SrBi4Ti4O15 (Cmc21): theory against experiment

Density: calculated: DFT-HSE06 7.32 g/cm³; DFT-r2SCAN 7.34 g/cm³; r2SCAN+rVV10 7.48 g/cm³ | measured: 7.4456 g/cm³ (orthorhombic, four-layer bismuth layer structure, ceramic, X-ray density, X-ray diffraction)